{"formula": "tetragonal Pd2NiSn", "sg": "P4/nmm, tetragonal", "xc": "PET-OMat-S (machine-learned potential)", "bulk modulus [GPa]": 151}
{"formula": "tetragonal MnAl", "sg": "P4/mmm, tetragonal", "case": "+3% uniaxial strain along [110]", "xc": "BLYP", "magnetic moment [μB per atom]": 1.12}
{"formula": "LiNbRuGe", "sg": "F-43m", "case": "on the lattice of LiNbRuSi", "xc": "DFT-PBEsol", "calculated smallest direct gap [eV]": 1.416}
{"formula": "C6H8Cl2N2Ni", "sg": "P2/c", "xc": "rVV10", "remark": "doubtful", "hole mass (harmonic mean over directions) [m_e]": 2.403}
{"formula": "SrPt2SbGe", "sg": "P4/nmm", "xc": "DFT-r2SCAN", "volume [Å³ per atom]": 21.5}
{"formula": "tetragonal WFe2Ni", "sg": "P4/mmm, tetragonal", "xc": "RPA@PBEsol", "remark": "doubtful: it includes the strain energy of another functional's geometry", "formation energy [eV per atom]": 0.10}
{"formula": "monoclinic Ti2Rh2ZnCu", "sg": "C2/m, monoclinic", "xc": "DFT-r2SCAN", "lattice constant a [Å]": 8.447, "lattice constant b [Å]": 4.184, "lattice constant c [Å]": 4.955, "density [g/cm³]": 8.165, "mean distance to the nearest neighbour [Å]": 2.555, "β of the conventional cell [°]": 90.82}
{"formula": "cubic ZnY", "sg": "Pm-3m, cubic", "case": "on the lattice of MgY", "xc": "DFT-PBEsol", "density of states within about 0.2 eV of the Fermi level [states/eV per atom]": 1.131, "mean Fermi velocity [10⁵ m/s]": 3.291}
{"formula": "tetragonal RuZn4Cd2", "sg": "I4/mmm, tetragonal", "xc": "DFT-r2SCAN", "elastic constant C33 [GPa]": 140.9, "elastic constant C44 [GPa]": 64.14, "Poisson's ratio (Hill average)": 0.307, "longitudinal speed of sound in a polycrystal [km/s]": 4.490, "transverse speed of sound in a polycrystal [km/s]": 2.372, "elastic Debye temperature [K]": 307.9}
{"formula": "orthorhombic LaMnGe", "sg": "Pmmn, orthorhombic", "case": "spins parallel", "xc": "DFT-PBEsol", "volume [Å³ per atom]": 20.5}
{"formula": "orthorhombic RhPt2NiAl4", "sg": "Cmmm, orthorhombic", "xc": "DFT-PBEsol", "volume [Å³ per atom]": 13.4}
{"formula": "rhombohedral Fe3Pt2Ni3", "sg": "R3m, rhombohedral", "xc": "DFT-r2SCAN", "density of states within about 0.2 eV of the Fermi level [states/eV per atom]": 0.909, "spin polarisation near the Fermi level [%]": -66.36, "largest spin moment on one atom [μB]": 3.122}
{"formula": "cubic MgZrIrAl", "sg": "F-43m, cubic", "xc": "DFT-r2SCAN", "electron effective mass [electron masses]": 1.25}
{"formula": "monoclinic ZrTi3Pd4In2Sb2", "sg": "C2, monoclinic", "xc": "DFT-HSE06", "mean distance from the Pd site to its 8 nearest neighbours [Å]": 2.687}
{"formula": "orthorhombic Ti2Sb", "sg": "Pnma, orthorhombic", "xc": "r2SCAN+rVV10", "density of states within about 0.4 eV of the Fermi level [states/eV per atom]": 0.864}
{"formula": "InAlWSe6", "sg": "P-31c", "xc": "PET-MAD-S 1.6 (machine-learned potential)", "shear modulus (Hill average) [GPa]": 26.44, "Young's modulus (Hill average) [GPa]": 70.11, "elastic constant C11 [GPa]": 123.3, "elastic constant C12 [GPa]": 54.90, "elastic constant C13 [GPa]": 43.85, "elastic constant C33 [GPa]": 85.74}
{"formula": "V2IrNi2Si4", "sg": "P3m1", "xc": "DFT-PBEsol", "volume [Å³ per atom]": 14.1}
{"formula": "Na2LaYSe4", "sg": "P2/m", "xc": "DFT-HSE06", "calculated smallest direct gap [eV]": 2.838}
{"formula": "monoclinic Ca2CuGe2", "sg": "C2/m, monoclinic", "case": "-0.5% uniaxial strain along [100]", "xc": "DFT-r2SCAN", "density of states within about 0.2 eV of the Fermi level [states/eV per atom]": 0.302, "energy relative to the unstrained cell [meV/atom]": 0.226, "uniaxial stress, positive in tension [GPa]": -0.507}
{"formula": "hexagonal SrAg3Al2", "sg": "P6/mmm, hexagonal", "case": "-3% uniaxial strain along [0001]", "xc": "DFT-r2SCAN", "volume [Å³ per atom]": 20.6}
{"formula": "trigonal Rh4NiCu", "sg": "P3m1, trigonal", "case": "-2.4% uniaxial strain along [0001]", "xc": "DFT (LDA)", "density of states within about 0.2 eV of the Fermi level [states/eV per atom]": 1.588, "spin polarisation near the Fermi level [%]": -0.93, "largest spin moment on one atom [μB]": 0.547}
{"formula": "orthorhombic NbNi3", "sg": "Pmmn, orthorhombic", "case": "+0.75% shear strain between [010] and [100]", "xc": "DFT-PBEsol", "density of states within about 0.2 eV of the Fermi level [states/eV per atom]": 0.649, "energy relative to the unstrained cell [meV/atom]": 0.137, "shear stress [GPa]": 0.474}
{"formula": "PbMgYTaO6", "sg": "F-43m", "xc": "DFT-PBEsol", "remark": "doubtful", "hole mass (harmonic mean over directions) [m_e]": 1.320}
{"formula": "FeCo5Ga2", "sg": "I4/mmm", "case": "+2% uniaxial strain along [100], other dimensions held", "xc": "SevenNet-0 (machine-learned potential)", "energy relative to the unstrained cell [meV/atom]": 3.636, "uniaxial stress, positive in tension [GPa]": 4.908}